Calculated properties

DFT-r2SCAN run on MnAl2 [#123], keeping the MnGa2 lattice finished: transverse sound velocity vt of the polycrystalline aggregate = 4.389 km/s, Debye temperature from elastic constants = 568.0 K
MACE-MPA-0 (machine-learned potential) run on NiAu2 [#65], Cmmm site ordering finished: transverse sound velocity vt of the polycrystalline aggregate = 1.495 km/s, Debye temperature from elastic constants = 200.6 K
DFT-r2SCAN run on Rb4ZrTiP4 [I222] finished: transverse sound velocity vt of the polycrystalline aggregate = 1.718 km/s, Debye temperature from elastic constants = 178.3 K
DFT-r2SCAN run on BaYMn4P4 [#123], P = 3 GPa finished: transverse sound velocity vt of the polycrystalline aggregate = 3.499 km/s, Debye temperature from elastic constants = 457.1 K
PET-OMat-S (machine-learned potential) run on Pd4AgAu2 [#5], C2 site ordering finished: transverse sound velocity vt of the polycrystalline aggregate = 1.621 km/s, Debye temperature from elastic constants = 214.9 K
DFT-r2SCAN run on YCuS2 [C2/m] finished: transverse sound velocity vt of the polycrystalline aggregate = 2.795 km/s, Debye temperature from elastic constants = 339.1 K
r2SCAN+D3(BJ) run on zinc-blende CdSe [F-43m] finished: transverse sound velocity vt of the polycrystalline aggregate = 1.627 km/s, Debye temperature from elastic constants = 179.0 K [experimental value: CdSe (P63mc): transverse speed of sound = 1.59 km/s, Debye temperature = 181 K]
DFT-PBEsol run on PdGeS [#29] finished: transverse sound velocity vt of the polycrystalline aggregate = 3.005 km/s, Debye temperature from elastic constants = 389.9 K
DFT-r2SCAN run on TaW4Co4 [I4/mmm], on the lattice of TaW4Mo4 finished: transverse sound velocity vt of the polycrystalline aggregate = 2.089 km/s, Debye temperature from elastic constants = 275.9 K
DFT-HSE06 run on HfCr4In3 [P4/mmm] (remark: doubtful: it relaxed to a cell whose proportions differ from the given one's by over 8%) finished: transverse sound velocity vt of the polycrystalline aggregate = 1.918 km/s, Debye temperature from elastic constants = 238.2 K
PET-OMAD-S (machine-learned potential) run on SrAg2GeS2Se2 [P21212] finished: transverse sound velocity vt of the polycrystalline aggregate = 1.690 km/s, Debye temperature from elastic constants = 197.8 K
PET-MAD-S 1.6 (machine-learned potential) run on Cu2HgSiSe2Te2 [#39] finished: transverse sound velocity vt of the polycrystalline aggregate = 1.793 km/s, Debye temperature from elastic constants = 203.8 K
PET-MAD-S 1.6 (machine-learned potential) run on TaNbWMo [#44] finished: transverse sound velocity vt of the polycrystalline aggregate = 2.197 km/s, Debye temperature from elastic constants = 285.8 K
SevenNet-l3i5 (machine-learned potential) run on BaSr2MgTe4 [Imma] finished: transverse sound velocity vt of the polycrystalline aggregate = 1.709 km/s, Debye temperature from elastic constants = 170.7 K
DFT-r2SCAN run on PbBiAsSe5 [#2] finished: transverse sound velocity vt of the polycrystalline aggregate = 1.394 km/s, Debye temperature from elastic constants = 148.0 K
DFT-PBEsol run on K3AlP2 [#15] finished: transverse sound velocity vt of the polycrystalline aggregate = 1.610 km/s, Debye temperature from elastic constants = 163.4 K
DFT-PBEsol run on Sr2FeCuP2 [#187] (remark: not the ground state) finished: transverse sound velocity vt of the polycrystalline aggregate = 2.837 km/s, Debye temperature from elastic constants = 346.0 K
MACE-MPA-0 (machine-learned potential) run on Cr2Pt9Cu [I4/mmm], I4/mmm order with 67% unlike pairs finished: transverse sound velocity vt of the polycrystalline aggregate = 2.303 km/s, Debye temperature from elastic constants = 311.7 K
DFT-PBEsol run on NbMoCo8Al2 [#156] finished: transverse sound velocity vt of the polycrystalline aggregate = 3.314 km/s, Debye temperature from elastic constants = 487.5 K
PET-OMAD-S (machine-learned potential) run on CdHgZn2S4 [#39] finished: transverse sound velocity vt of the polycrystalline aggregate = 2.113 km/s, Debye temperature from elastic constants = 252.5 K
DFT-PBEsol run on Sr2YO3 [#164], ordered, space group P-3m1, 17% unlike pairs finished: transverse sound velocity vt of the polycrystalline aggregate = 3.508 km/s, Debye temperature from elastic constants = 465.0 K
DFT-PBEsol run on CaLaAlSn [Amm2] finished: transverse sound velocity vt of the polycrystalline aggregate = 2.466 km/s, Debye temperature from elastic constants = 265.3 K
DFT-r2SCAN run on BaAu2HfSe4 [#23] finished: transverse sound velocity vt of the polycrystalline aggregate = 1.109 km/s, Debye temperature from elastic constants = 120.7 K
DFT-PBEsol run on Sn2Zn3Te2O3 [#1] finished: transverse sound velocity vt of the polycrystalline aggregate = 1.727 km/s, Debye temperature from elastic constants = 212.3 K